DFT results

According to r2SCAN-D4/SMD//B3LYP-D4, the aqueous F⁻ etch step on SiN_x (cage cluster Si4(NH)6, Si-N bond broken at corner Si(NH2)-NH, other corners H-passivated) (3 further explicit waters, etchant at 1 mol/L, associative path) (remark: this method missed its lab check) has a ΔG_PC relative to isolated reactants (T = 25 °C) of -34.6 kJ mol⁻¹.
According to r2SCAN-D4/SMD//B3LYP-D4, B–O bond cleavage in B(OH)2-OSi(OH)3 (a borosilicate glass cluster model) by H2SO4 in aqueous solution (3 further explicit waters, etchant at 1 mol/L, its parts already together, associative path) (remark: this method missed its lab check) has a ΔG_PC relative to isolated reactants (T = 25 °C) of 29.9 kJ mol⁻¹.
At the ωB97M-V/SMD//B3LYP-D4 level, Si–N bond cleavage by aqueous NH2O⁻ in the silicon nitride cluster model Si(NHSiH3)2(OH)-NHSiH3 (3 further explicit waters, etchant at 1 mol/L, associative path) (remark: this method missed its lab check) shows a ΔG_PC relative to isolated reactants (T = 25 °C) of -26.4 kJ mol⁻¹.
At the LC-ωPBE-D3(BJ)/SMD//B3LYP-D4 level, the aqueous cleavage of the Si-Si bond of SiH3-SiH3 (a cluster model of silicon) by OH⁻ (3 further explicit waters, etchant at 1 mol/L, associative path) (remark: this method missed its lab check) shows a ΔG_PC relative to isolated reactants (T = 25 °C) of -59.4 kJ mol⁻¹.
At the LC-ωPBE-D3(BJ)/SMD//B3LYP-D4 level, the wet-etch step in which HCl in water breaks the Ge-O bond of the GeO2 cluster model Ge(OH)2F-OGe(OH)3 (3 further explicit waters, etchant at 1 mol/L, its parts already together, associative path) (remark: this method missed its lab check) shows a ΔG_PC relative to isolated reactants (T = 25 °C) of 5.4 kJ mol⁻¹.
According to r2SCAN-D4/SMD//B3LYP-D4, the reaction of NH2O⁻(aq) with the low-k SiOCH model cluster Si(OSiH3)3-CH3 that cleaves the Si–C bond (3 further explicit waters, etchant at 1 mol/L, associative path) (remark: this method missed its lab check) has a ΔG_PC relative to isolated reactants (T = 25 °C) of -89.0 kJ mol⁻¹.
According to r2SCAN-D4/SMD//B3LYP-D4, the combined attack of HF and H3O⁺ on a GeF3-OGe(OH)3 cluster representing GeO2 with Ge–O bond rupture in aqueous medium (3 further explicit waters, etchant at 1 mol/L, its parts already together, associative path) (remark: this method missed its lab check) has a ΔG_PC relative to isolated reactants (T = 25 °C) of -40.9 kJ mol⁻¹.
According to LC-ωPBE-D3(BJ)/SMD//B3LYP-D4, the aqueous oxidation of the Ga-As bond of Ga(OH)2(H2O)-AsH2 (a cluster model of GaAs) by H2O2 (3 further explicit waters, etchant at 1 mol/L, multistep oxidation) (remark: this method missed its lab check; includes the metal's uptake of water; the metal may hold too few waters) has a ΔG_PC relative to isolated reactants (T = 25 °C) of -315.6 kJ mol⁻¹.
At the PBE0-D3(BJ)/SMD//B3LYP-D4 level, Si-O cleavage by aqueous acetic acid in a Si(OH)3-OSi(OH)3 cluster representing SiO2 (3 further explicit waters, etchant at 1 mol/L, associative path) (remark: this method missed its lab check) shows a ΔG_PC relative to isolated reactants (T = 25 °C) of 38.5 kJ mol⁻¹.
At the ωB97M-V/C-PCM//B3LYP-D4 level, the aqueous cleavage of the Si-N bond of Si(NH2)2(OH)-NHSiH3 (a cluster model of silicon nitride) by F⁻ (3 further explicit waters, etchant at 1 mol/L, associative path) (remark: this method missed its lab check) shows a ΔG_PC relative to isolated reactants (T = 25 °C) of 15.9 kJ mol⁻¹.
According to r2SCAN-D4/SMD//B3LYP-D4, the aqueous cleavage of the B-N bond of B(OH)2-NHB(NH2)2 (a cluster model of boron nitride) by HF2⁻ (3 further explicit waters, etchant at 1 mol/L, associative path) (remark: this method missed its lab check) has a ΔG_PC relative to isolated reactants (T = 25 °C) of -17.4 kJ mol⁻¹.
At the ωB97M-V/C-PCM//B3LYP-D4 level, the aqueous cleavage of the Si-O bond of Si(OH)2-O in the ring Si(OH)2O(Si(OH)2O)3 (a cluster model of SiO2) by HF (3 further explicit waters, etchant at 1 mol/L, associative path) (remark: this method missed its lab check) shows a ΔG_PC relative to isolated reactants (T = 25 °C) of -5.0 kJ mol⁻¹.
According to PBE0-D3(BJ)/SMD//B3LYP-D4, the reaction Si(SiH3)2(OH)-SiH3 + HF (Si-Si cleavage, aqueous, Si cluster model) (4 further explicit waters, etchant at 1 mol/L, associative path) (remark: this method missed its lab check) has a ΔG_PC relative to isolated reactants (T = 25 °C) of -58.0 kJ mol⁻¹.
At the ωB97M-V/C-PCM//B3LYP-D4 level, the aqueous cleavage of the Si-O bond of Si(OH)3-OAl(OH)2(H2O) (a cluster model of a silicate of Al) by HF2⁻ (3 further explicit waters, etchant at 1 mol/L, associative path) (remark: this method missed its lab check; includes the metal's uptake of water; the metal may hold too few waters; forms with a further bridge, which can be much lower, were left out) shows a ΔG_PC relative to isolated reactants (T = 25 °C) of -15.5 kJ mol⁻¹.
According to r2SCAN-D4/SMD//B3LYP-D4, the aqueous cleavage of the Si-Si bond of SiH2-SiH2 in the ring SiH2(SiH2)4 (a cluster model of amorphous silicon) by F⁻ (3 further explicit waters, etchant at 1 mol/L, associative path) (remark: this method missed its lab check) has a ΔG_PC relative to isolated reactants (T = 25 °C) of -28.1 kJ mol⁻¹.
At the ωB97M-V/C-PCM//B3LYP-D4 level, the aqueous cleavage of the Si-N bond of Si(NH2)3-NH2 (a cluster model of silicon nitride) by acid hydrolysis with H3O⁺ (3 further explicit waters, etchant at 1 mol/L, associative path) (remark: this method missed its lab check) shows a ΔG_PC relative to isolated reactants (T = 25 °C) of -137.0 kJ mol⁻¹.